First-principles data

With r2SCAN meta-GGA, we obtain for Cl_i migration in cubic W in Im-3m, #229 (at the highest saddle for diffusion in three dimensions, Cl next to 5 W) a lower Cl vibrational frequency ħω normal to the jump path in a rigid host lattice of 62 meV and a higher vibrational energy ħω of Cl perpendicular to the migration path (host atoms fixed) of 73 meV. With r2SCAN meta-GGA, we obtain for Cl trapped at a vacancy of Ti in TiSi2 in Fddd (Cl next to 4 Ti and 6 Si, one Si atom moved from its own site to a site of Ti) a Cl vibrational energy ħω (lowest of three modes, frozen host lattice) of 26 meV, a ħω_2 of Cl in the frozen host (ω1 ≤ ω2 ≤ ω3) of 28 meV and a highest vibrational mode energy ħω of Cl (host atoms fixed) of 32 meV. With r2SCAN meta-GGA, we obtain for the V_Co–Cl complex in cubic AlCo in Pm-3m, #221 (Cl next to 8 Al and 5 Co) (remark: run without spin, though r2SCAN would give the crystal moments) a Cl vibrational energy ħω (lowest of three modes, frozen host lattice) of 21 meV, a ħω_2 of Cl in the frozen host (ω1 ≤ ω2 ≤ ω3) of 23 meV and a highest vibrational mode energy ħω of Cl (host atoms fixed) of 23 meV. Calculations on the point defect Cl_i in trigonal Ta2N in P-31m, #162 (most stable site, Cl takes a site of N and pushes that atom out, Cl next to 6 Ta and 1 N, host N displaced off the lattice sites) with r2SCAN meta-GGA yield a Cl vibrational energy ħω (lowest of three modes, frozen host lattice) of 43 meV, a ħω_2 of Cl in the frozen host (ω1 ≤ ω2 ≤ ω3) of 43 meV and a highest vibrational mode energy ħω of Cl (host atoms fixed) of 46 meV. Calculations on Cl_i migration in cubic Mo in Im-3m, #229 (at the highest saddle for diffusion in three dimensions, Cl next to 5 Mo) with r2SCAN meta-GGA yield a lower Cl vibrational frequency ħω normal to the jump path in a rigid host lattice of 54 meV and a higher vibrational energy ħω of Cl perpendicular to the migration path (host atoms fixed) of 66 meV. With r2SCAN meta-GGA, we obtain for Cl_i migration in cubic Rh in Fm-3m, #225 (at the highest saddle for diffusion in three dimensions, Cl next to 7 Rh) a lower Cl vibrational frequency ħω normal to the jump path in a rigid host lattice of 61 meV and a higher vibrational energy ħω of Cl perpendicular to the migration path (host atoms fixed) of 61 meV. Calculations on Cl_i migration in cubic AlRh in Pm-3m, #221 (at the highest saddle for diffusion in three dimensions, Cl next to 4 Al and 2 Rh) with r2SCAN meta-GGA yield a lower Cl vibrational frequency ħω normal to the jump path in a rigid host lattice of 47 meV and a higher vibrational energy ħω of Cl perpendicular to the migration path (host atoms fixed) of 61 meV.